DFT results

- Te3I4Br4 (C2/m, no. 12): optB86b-vdW ΔE_f -0.16 eV/atom